{"formula": "monoclinic Au2Al", "sg": "P21/m", "xc": "PBEsol", "formation energy [eV/atom]": -0.34, "measured": "Au2Al (phase not stated): formation enthalpy = -25 kcal/mol (298 K)"}